Calculated properties

Compound, System, Functional, Remark, Resonant phonon-scattering frequency [THz]
3C-silicon carbide, "substitutional Sr impurity at the Si site (Sr_{Si}), charge +2, 2 unpaired electrons", HSE06 (partly with r2SCAN force constants) + T-matrix, "not checked against measurements; the defect's scattering is probably a little low; a weak resonance can come from the cell's size; leaves out scattering by the defect's spin or reorientation; from a small supercell, whose images affect the defect strongly", 2.9